CsBi (P2₁/c), +4.5% shear strain between [001] and [010] by PET-MAD-S 1.6 (machine-learned potential) -> E(ε) − E(0) 2.065 meV per atom, tangential stress 0.289 GPa